First-principles data

Crystal, System, Functional, Remark, ΔE_B(Al 2p3/2) relative to the substrate line [eV], "Al 2p3/2 CLS in the initial-state approximation, relative to the substrate peak [eV]", Core-hole screening contribution to the Al 2p3/2 BE shift relative to the substrate signal [eV]
bare α-Al2O3(0001), "surface Al atom (bonded to 5 O; 0.7 Å below the adsorbate-free surface's top heavy atom) beside reacted SiCl2 (split into Si (on O) and 2 × Cl (on Al)), coverage 0.73 per nm²", r2SCAN ΔSCF on r2SCAN+rVV10 geometries, "its lab check passed, but had no case like this; other products may be lower", 0.07, -0.11, 0.18